Simulation summary

1. tetragonal Fe14CoPt (space group I4/mmm): MACE-MPA-0 (machine-learned potential) E_form -0.02 eV atom⁻¹
2. rhombohedral Pb3ZnSTe3 (space group R3m): hybrid DFT (HSE06) electron band mass 0.47 m_0